Computed values

We ran r2SCAN on r2SCAN+rVV10 geometries on a surface Ti atom (bonded to 5 N, and to Cl of the adsorbate; 0.1 Å below the adsorbate-free surface's top heavy atom; one of 3 alike) beside intact adsorbed BCl3 on bare, unpassivated (100) TiN (adsorbed at a surface density of 0.86 × 10¹⁴ per cm²) and found that its Bader atomic charge q(Ti) in the electronic ground state is 1.82 e, its Bader charge of Ti with the core hole (hole charge included) is 1.45 e and its range (max − min) of Ti 2p3/2 shifts over like atoms in the initial-state approximation is 0.07 eV.